Simulation summary

r²SCAN predicts that orthorhombic Ba2GaPSe2 (#62) has a shear modulus of 26 GPa and a tensile modulus of 65 GPa.